{"compound": "ordered Cd0.75Zn0.25O", "space_group": "#221", "method": "GGA-PBE", "remark": "doubtful", "average DOS within approximately ±0.2 eV of the Fermi level [states/eV per atom]": 0.047}
{"compound": "indium antimonide", "space_group": "#59", "system": "-0.5% biaxial strain in the (100) plane", "method": "revPBE+D3(BJ)", "average DOS within approximately ±0.2 eV of the Fermi level [states/eV per atom]": 0.569, "mean carrier speed at the Fermi energy [10⁵ m/s]": 8.246, "energy difference ΔE with respect to the unstrained lattice [meV per atom]": 0.310, "mean in-plane normal stress in the tension-positive convention [GPa]": -0.419}
{"compound": "GaMg3P", "space_group": "#221", "method": "RPBE", "average DOS within approximately ±0.2 eV of the Fermi level [states/eV per atom]": 0.547, "Hill shear modulus [GPa]": 18.31, "Hill-averaged Young's modulus [GPa]": 47.60, "elastic stiffness coefficient c11 [GPa]": 80.28, "elastic stiffness coefficient c12 [GPa]": 19.41, "elastic stiffness coefficient c44 [GPa]": 12.86}
{"compound": "Ta2NaKS6", "space_group": "#123", "method": "r2SCAN+D3(BJ)", "remark": "doubtful", "average DOS within approximately ±0.2 eV of the Fermi level [states/eV per atom]": 0.261}
{"compound": "yttrium orthoferrite", "space_group": "#194", "method": "GGA-PBEsol", "remark": "not the ground state", "average DOS within approximately ±0.2 eV of the Fermi level [states/eV per atom]": 0.494, "spin polarisation of the electronic states near the Fermi level [%]": 26.88, "largest local magnetic moment (spin contribution) [Bohr magnetons]": 3.147}
{"compound": "chromium arsenide", "space_group": "#194", "method": "r²SCAN", "average DOS within approximately ±0.2 eV of the Fermi level [states/eV per atom]": 0.493, "mean carrier speed at the Fermi energy [10⁵ m/s]": 4.300, "spin polarisation of the electronic states near the Fermi level [%]": 62.26, "largest local magnetic moment (spin contribution) [Bohr magnetons]": 3.108, "measured": "CrAs (MnP type): ordered moment 1.7 μB (for Cr, double-helix order)"}
{"compound": "C54-titanium disilicide", "system": "at 3 GPa", "method": "WC", "average DOS within approximately ±0.2 eV of the Fermi level [states/eV per atom]": 0.358}
{"compound": "RuMn3Ge4", "space_group": "#146", "system": "at 4 GPa", "method": "GGA-PBEsol", "average DOS within approximately ±0.2 eV of the Fermi level [states/eV per atom]": 0.585, "spin polarisation of the electronic states near the Fermi level [%]": -15.45, "largest local magnetic moment (spin contribution) [Bohr magnetons]": 2.232}
{"compound": "ordered Mg0.5Zn0.5", "space_group": "#221", "method": "r²SCAN", "average DOS within approximately ±0.2 eV of the Fermi level [states/eV per atom]": 0.305, "mean carrier speed at the Fermi energy [10⁵ m/s]": 13.33}
{"compound": "NbSi4CGe4", "space_group": "R3m", "method": "LDA+SOC", "average DOS within approximately ±0.2 eV of the Fermi level [states/eV per atom]": 0.397}
{"compound": "CdI2-type platinum diselenide", "method": "r²SCAN", "average DOS within approximately ±0.2 eV of the Fermi level [states/eV per atom]": 0.196, "mean carrier speed at the Fermi energy [10⁵ m/s]": 4.654}
{"compound": "MoTiTe4", "space_group": "#187", "method": "DFT-LDA", "average DOS within approximately ±0.2 eV of the Fermi level [states/eV per atom]": 0.359}
{"compound": "Sn2NaAs2", "space_group": "#166", "method": "DFT-LDA", "average DOS within approximately ±0.2 eV of the Fermi level [states/eV per atom]": 0.331}
{"compound": "Ni2CoFe3", "space_group": "#156", "method": "GGA-PBEsol", "average DOS within approximately ±0.2 eV of the Fermi level [states/eV per atom]": 1.340, "spin polarisation of the electronic states near the Fermi level [%]": 3.51, "largest local magnetic moment (spin contribution) [Bohr magnetons]": 2.186}
{"compound": "WNbSi4", "space_group": "Cmmm", "method": "GGA-PBE", "average DOS within approximately ±0.2 eV of the Fermi level [states/eV per atom]": 0.261}
{"compound": "LaLuTe6", "space_group": "#38", "system": "+1.2% uniaxial strain along [100]", "method": "vdW-DF-C09", "average DOS within approximately ±0.2 eV of the Fermi level [states/eV per atom]": 0.257}
{"compound": "Li2GdIn", "space_group": "Fm-3m", "method": "GGA-PBE", "remark": "doubtful: the average over energy may be far from the value at the Fermi level itself, and can even change the other way", "average DOS within approximately ±0.2 eV of the Fermi level [states/eV per atom]": 0.325, "mean carrier speed at the Fermi energy [10⁵ m/s]": 2.623, "spin polarisation of the electronic states near the Fermi level [%]": -30.66}
{"compound": "Co6FeMn", "space_group": "#123", "method": "MS2", "average DOS within approximately ±0.2 eV of the Fermi level [states/eV per atom]": 0.771, "spin polarisation of the electronic states near the Fermi level [%]": -15.81, "largest local magnetic moment (spin contribution) [Bohr magnetons]": 2.940}
{"compound": "Cu3Sb2", "space_group": "#224", "method": "GGA-PBEsol", "average DOS within approximately ±0.2 eV of the Fermi level [states/eV per atom]": 0.584}
{"compound": "hexagonal molybdenum phosphide", "method": "LDA+SOC", "average DOS within approximately ±0.2 eV of the Fermi level [states/eV per atom]": 0.410, "mean carrier speed at the Fermi energy [10⁵ m/s]": 5.943}
{"compound": "Al", "space_group": "I-43d", "method": "r²SCAN", "average DOS within approximately ±0.2 eV of the Fermi level [states/eV per atom]": 0.392}
{"compound": "VPrO2S", "space_group": "#123", "method": "GGA-PBE", "remark": "doubtful", "average DOS within approximately ±0.2 eV of the Fermi level [states/eV per atom]": 1.886}
{"compound": "ordered Nb0.5Ta0.5Mo", "space_group": "#225", "system": "-3% biaxial strain in the (001) plane", "method": "GGA-PBEsol", "average DOS within approximately ±0.2 eV of the Fermi level [states/eV per atom]": 0.561, "energy difference ΔE with respect to the unstrained lattice [meV per atom]": 43.27, "mean in-plane normal stress in the tension-positive convention [GPa]": -14.23}
{"compound": "MgSiPAs", "space_group": "#160", "method": "GGA-PBEsol", "average DOS within approximately ±0.2 eV of the Fermi level [states/eV per atom]": 0.379, "mean carrier speed at the Fermi energy [10⁵ m/s]": 3.465}